Computed values

At the SevenNet-l3i5 (machine-learned potential) level, a neutral Ge vacancy in GeSi11 (space group P-4m2) (48-atom cell, Si-rich) shows a formation energy of 2.39 eV.
At the DFT-PBEsol level, a chalcopyrite MgSiAs2(110) slab (space group I-42d) (4.2 Å thick film) shows a mean distance to the nearest neighbour of 2.345 Å, a distance between the film's outermost nuclei of 3.188 Å and a shortest distance between two atoms of 2.248 Å.
At the DFT (LDA) level, the neutral aluminum vacancy in beta-LiAl (in the aluminum-rich limit, using a cell of 32 atoms) (remark: doubtful: it includes the strain energy of another functional's geometry) shows a formation energy of 0.93 eV.
At the DFT-r2SCAN level, the (101) surface of ZnGa2S4 (space group I-42m) (14.0 Å film) shows an ionization potential of 6.58 eV.
At the DFT (LDA) level, the neutral oxygen vacancy (next to 3 Al and 1 Cu) in ScCu2AlO4 (space group P-3m1) (32-atom simulation cell, with respect to the elemental phases) (remark: doubtful: it includes the strain energy of another functional's geometry) shows a formation energy of 6.02 eV.
According to r²SCAN+SOC, Al4HfZrC5 (space group R3m) has a density of states within about 0.4 eV of the Fermi level of 0.139 states/eV per atom.
According to DFT (LDA), the (100) surface of TaMnGe4 (space group C2/m) (16.3 Å film) has a theoretical band gap of 0.00 eV.
According to DFT-PBEsol, a BiSb3Se2Te4(010) slab (space group Cm) (8.4 Å thick film) has an ionization potential of 4.88 eV.
At the PET-MAD-S 1.6 (machine-learned potential) level, a neutral Pt vacancy in HfPtSi2 (space group Pmn21) (32-atom cell, from the pure elements) shows a formation energy of 2.16 eV.
According to PBEsol+D3(BJ), a NaMgF3(001) slab (space group Pnma) (5.3 Å thick film) has an ionization potential of 7.76 eV.
According to DFT-PBE, an alpha-NiS(10-10) slab (14.9 Å thick film) has a mean distance to the nearest neighbour of 2.348 Å, a distance between the film's outermost nuclei of 13.81 Å and a shortest distance between two atoms of 2.329 Å.
According to vdW-DF-cx, a two-dimensional crystal of BiSbBr6 (space group C2) (N = 2 layers) has an ionization potential of 6.80 eV.
According to HSE06@PBE, a two-dimensional crystal of HfPtSe4 (space group C2/m) (N = 2 layers) has an electron affinity of 4.57 eV.
According to HSEsol, a two-dimensional crystal of BiSbSe3 (space group R3m) (N = 2 layers) has a theoretical band gap of 0.78 eV.
At the DFT-PBE level, ordered In0.5Ga0.5Te0.75Se0.25 (space group Fmm2) (remark: doubtful: it includes the strain energy of another functional's geometry) shows an energy of mixing from InGaSe2 and InGaTe2 in the I4/mcm structure of 7.302 meV/atom.
According to DFT-PBEsol, Li3InGa (space group R3m) has a lattice constant a of 4.525 Å and a lattice constant c of 14.14 Å.
At the PET-OMat-S (machine-learned potential) level, the neutral silicon vacancy in 2H-SiC (in the carbon-rich limit, using a cell of 48 atoms) shows a formation energy of 7.18 eV.
At the DFT-PBE level, a ferroelectric LiNbO3(11-20) slab (5.2 Å thick film) shows a mean distance to the nearest neighbour of 1.857 Å, a distance between the film's outermost nuclei of 4.843 Å and a shortest distance between two atoms of 1.789 Å.
According to DFT-PBE, an alpha-HAlO2(110) slab (5.5 Å thick film) (remark: doubtful: the cells may differ in a second way, such as a distortion that only some of them made, so their differences needn't come from the stated change) has an electron affinity of 3.52 eV.
At the DFT-r2SCAN level, cobalt replacing copper in ThCu2 (space group P6/mmm) (with 8.33% cobalt) shows a lattice constant a of 4.311 Å, a lattice constant c of 3.566 Å, a mean distance from the doped site to its 3 nearest neighbours of 2.545 Å and a change in volume per atom of -0.200 %.
According to DFT-r2SCAN, the (110) surface of beta-HgS (space group F-43m) (16.7 Å film) has a surface energy of 0.22 J/m².
According to PBE+D3(BJ), the (001) surface of RbSO2F (space group P21/m) (6.8 Å film) has an electron affinity of 1.85 eV.
At the DFT-PBE level, the (001) surface of HfTiO4 (space group P-421m) (12.3 Å film) shows an electron affinity of 2.66 eV.
At the DFT-PBEsol level, ordered In0.2Al0.8Sb (space group R3m) (remark: doubtful) shows a mean electron effective mass of 0.16 electron masses.